| Crystal | Space group | System | Functional | Remark | Mo 3d binding energy shift with respect to the pristine bulk [eV] |
|---|---|---|---|---|---|
| 2H-MoS2 | P63/mmc | C on S's site next to N on S's site, 2H polytype, at the measured lattice, charge -1, atom: Mo with 1 C at 2.02 Å, 1 N at 2.04 Å and 4 S at 2.38 to 2.39 Å, 2.0 Å from the defect | PBEsol ΔSCF on r2SCAN geometries | such values missed their lab check, which had only other elements | -0.55 |